Within r²SCAN, Zr₃RhNi₂Ga₃ in P6̄2m, no. 189 is found to have a density of states within about 0.2 eV of the Fermi level of 0.508 states/eV per atom.
Within PET-OMAD-S (machine-learned potential), an Al₂PAs(112̄0) slab in R3̄m, no. 166 (slab thickness = 9.0 Å) is found to have a surface energy of 0.92 J/m2.
Te substituting for P in HfTiAsP in P63mc (1 in 8) was studied in AM05, where its density of states within about 0.4 eV of the Fermi level equals 0.379 states/eV per atom.
ScAlO₃ in P2₁/m, no. 11 was studied in mTASK (remark: doubtful), where its hole mass (harmonic mean over directions) equals 2.516 m_e.
a Sr₂PtNiO₆(112̄0) slab in R3̄, no. 148 (slab thickness = 8.3 Å) was studied in GGA-PBEsol, where its density of states within about 0.2 eV of the Fermi level equals 0.900 states/eV per atom.
Within HSE12, a WTiO₄(110) slab in I4₁md, no. 109 (slab thickness = 4.7 Å) is found to have an ionization potential of 5.12 eV.
Within BEEF-vdW, a Bi-on-Ti substitution (7-fold site) in Ti₅Se₄ in I4/m, no. 87 (doped with 6.67% bismuth) is found to have a density of states within about 0.4 eV of the Fermi level of 0.756 states/eV per atom.
Sr₃InO in Pm3̄m, no. 221 was studied in HSE12s, where its density of states within about 0.4 eV of the Fermi level equals 0.560 states/eV per atom.